Calculated properties

aqueous-phase [V(H2PO4)(OH)(H2O)4]+, octahedral, triplet, ligand bound by 1 phosphoryl O, protonated at phosphoryl O ×2; ligand, in any protonation state: phosphate; ωB97M-V/SMD//B3LYP-D4 with no outer waters; intrinsic atomic orbital (IAO) charge of the V atom: 1.46 e; q_IAO(H2PO4 ligand): -0.60 e; mean IAO partial charge on the H₂O ligands: 0.15 e; IAO charge on the hydroxide ligand: -0.45 e; IAO charge on the most positive H: 0.445 e; unpaired spin population on the V atom: 1.99